Simulation summary

At the r2SCAN with HSE06 band edges level, interstitial O in Mo4Y2O15 (P21/c, No. 14) shows a number of unpaired electrons (q = +2) of 2, a number of unpaired electrons (q = 0) of 0.00, a number of unpaired electrons (q = -1) of 1 and a number of unpaired electrons (q = -2) of 0.00.
At the r2SCAN with HSE06 band edges level, Ta on Rh's site in Sr2RhTaO6 (I4/m) (remark: further charges may be stable) shows a number of unpaired electrons (q = +2) of 0.00 and a number of unpaired electrons (q = +1) of 1.
At the r2SCAN with HSE06 band edges level, a vacancy on the Zn sublattice in alpha-zinc metaphosphate shows a number of unpaired electrons (q = -1) of 1 and a number of unpaired electrons (q = -2) of 0.00.
According to r2SCAN+rVV10 with HSE06 band edges, interstitial O in antiperovskite K3OI (remark: further charges may be stable) has a number of unpaired electrons (q = 0) of 0.00, a number of unpaired electrons (q = -1) of 1 and a number of unpaired electrons (q = -2) of 0.00.
At the r2SCAN+rVV10 with HSE06 band edges level, Cr incorporated on the Zn sublattice in zinc telluride (remark: further charges may be stable) shows a number of unpaired electrons (q = +1) of 3, a number of unpaired electrons (q = 0) of 4 and a number of unpaired electrons (q = -1) of 5.
According to r2SCAN with HSE06 band edges, Mg incorporated on the Al sublattice in AlCu2BS4 (I-4, No. 82) has a number of unpaired electrons (q = 0) of 1 and a number of unpaired electrons (q = -1) of 0.00.
According to r2SCAN+rVV10 with HSE06 band edges, a Se antisite on the In site in In2Se2S (C2/m, No. 12) (Wyckoff position 4i (0.12, 0, 0.44)) (remark: The perfect crystal gains by a distortion that a defect or a carrier set off in another calculation, so it is probably unstable at 0 K, and these numbers are for the undistorted form) has a number of unpaired electrons (q = +1) of 0.00, a number of unpaired electrons (q = 0) of 1 and a number of unpaired electrons (q = -1) of 0.00.
According to r2SCAN with HSE06 band edges, N on S's site in BaCu2SnS4 (P3121) (site 6c at 0.11 0.77 0.5) has a number of unpaired electrons (q = 0) of 1 and a number of unpaired electrons (q = -1) of 0.00.
At the r2SCAN+rVV10 with HSE06 band edges level, Br incorporated on the Se sublattice in AsSe2 (C2, No. 5) (direct coordinates 0.17 0.79 0.85, Wyckoff symbol 4c) shows a number of unpaired electrons (q = +1) of 0.00, a number of unpaired electrons (q = 0) of 1 and a number of unpaired electrons (q = -1) of 0.00.
According to r2SCAN with HSE06 band edges, interstitial Co in C (Fd-3m) has a number of unpaired electrons (q = +2) of 1, a number of unpaired electrons (q = +1) of 2, a number of unpaired electrons (q = 0) of 1 and a number of unpaired electrons (q = -1) of 0.00.
According to r2SCAN with HSE06 band edges, Si incorporated on the As sublattice in Hg2AsO4F (C2/c, No. 15) (remark: further charges may be stable) has a number of unpaired electrons (q = 0) of 1 and a number of unpaired electrons (q = -1) of 0.00.
According to r2SCAN with HSE06 band edges, Li incorporated on the Sr sublattice in PtZnSr3O6 (R-3c, No. 167) (remark: further charges may be stable) has a number of unpaired electrons (q = 0) of 1 and a number of unpaired electrons (q = -1) of 0.00.
According to r2SCAN with HSE06 band edges, O incorporated on the F sublattice in La2NBr2F (Ibam, No. 72) (remark: further charges may be stable) has a number of unpaired electrons (q = 0) of 1 and a number of unpaired electrons (q = -1) of 0.00.
According to r2SCAN with HSE06 band edges, S on F's site in α-AlF3 (R-3c) (remark: further charges may be stable) has a number of unpaired electrons (q = +3) of 0.00, a number of unpaired electrons (q = +2) of 1, a number of unpaired electrons (q = +1) of 0.00, a number of unpaired electrons (q = 0) of 1 and a number of unpaired electrons (q = -1) of 0.00.
At the r2SCAN+rVV10 with HSE06 band edges level, a vacancy on the H sublattice in KF·2H2O (Pmc21, No. 26) (Wyckoff site 2b, x = 0.5, y = 0.27, z = 0.71) shows a number of unpaired electrons (q = 0) of 1 and a number of unpaired electrons (q = -1) of 0.00.
According to r2SCAN with HSE06 band edges, Cr incorporated on the Bi sublattice in BiBaBS4 (C2/m, No. 12) has a number of unpaired electrons (q = +3) of 2, a number of unpaired electrons (q = +2) of 3, a number of unpaired electrons (q = 0) of 3 and a number of unpaired electrons (q = -1) of 4.
At the r2SCAN with HSE06 band edges level, a vacancy on the Al sublattice in Al2CaSr5O8F2 (Fmm2, No. 42) shows a number of unpaired electrons (q = -3) of 0.00.
According to r2SCAN with HSE06 band edges, Li incorporated on the Ca sublattice in AlCa3P3 (Pnma, No. 62) (direct coordinates 0.27 0.25 0.29, Wyckoff symbol 4c) has a number of unpaired electrons (q = +1) of 0.00, a number of unpaired electrons (q = 0) of 1 and a number of unpaired electrons (q = -1) of 0.00.
According to r2SCAN+rVV10 with HSE06 band edges, Li incorporated on the Zn sublattice in ZnMgSe2 (P-4m2, No. 115) (remark: further charges may be stable) has a number of unpaired electrons (q = 0) of 1 and a number of unpaired electrons (q = -1) of 0.00.
At the r2SCAN with HSE06 band edges level, V on Cu's site in CuGa2AsSe2 (I-4m2) (remark: further charges may be stable) shows a number of unpaired electrons (q = +2) of 2 and a number of unpaired electrons (q = +1) of 3.
According to r2SCAN+rVV10 with HSE06 band edges, As on Si's site in SiSe2 (P21/c) (site 4e at 0.34 0.15 0.72) has a number of unpaired electrons (q = +1) of 0.00, a number of unpaired electrons (q = 0) of 1 and a number of unpaired electrons (q = -1) of 0.00.
According to r2SCAN with HSE06 band edges, Cr incorporated on the Ca sublattice in dicalcium germanide (Fm-3m, No. 225) has a number of unpaired electrons (q = +2) of 2, a number of unpaired electrons (q = +1) of 3, a number of unpaired electrons (q = 0) of 4 and a number of unpaired electrons (q = -1) of 5.
At the r2SCAN+rVV10 with HSE06 band edges level, H at an interstitial site in vanadium(V) oxide (Cmcm, No. 63) (remark: further charges may be stable) shows a number of unpaired electrons (q = +1) of 0.00 and a number of unpaired electrons (q = 0) of 1.
At the r2SCAN with HSE06 band edges level, K incorporated on the Ba sublattice in Ba2CaB2O6 (C2/m, No. 12) (remark: further charges may be stable) shows a number of unpaired electrons (q = 0) of 1 and a number of unpaired electrons (q = -1) of 0.00.